Simulation summary

wurtzite GaN (space group P63mc), F on N's site next to a vacancy of Ga by HSE06 (remark: another spin is within 0.1 eV) → spin magnetic moment in the +2 charge state 1 Bohr magnetons, spin magnetic moment in the +1 charge state 2 Bohr magnetons
h-BN (space group P63/mmc), Mg on B's site next to a vacancy of N by HSE06 → spin magnetic moment in the +1 charge state 1 Bohr magnetons, spin magnetic moment in the 0 charge state 0 Bohr magnetons, spin magnetic moment in the -1 charge state 1 Bohr magnetons, spin magnetic moment in the -2 charge state 0 Bohr magnetons
baddeleyite-type HfO2, pair made of a F interstitial defect and a substitutional Zr impurity at the Hf site (F_{i}–Zr_{Hf}) by HSE06 (remark: the host may rearrange around Zr_Hf–F_i(0); Zr_Hf–F_i can rearrange into a lower defect) → spin magnetic moment in the 0 charge state 1 Bohr magnetons
alpha-Al2O3, pair made of a substitutional Ti impurity at the Al site and a substitutional C impurity at the Al site (TiAl–CAl) by HSE06 (remark: C_Al–Ti_Al(0) has rearranged away from the named sites) → spin magnetic moment in the 0 charge state 0 Bohr magnetons